First-principles data

* tetragonal Al2Cu2Sc [I4/mmm, no. 139]: r²SCAN Sc-3d N(EF) per eV per Sc atom 0.93, Cu-3d N(EF) per eV per Cu atom 0.10, Al-3p N(EF) per eV per Al atom 0.41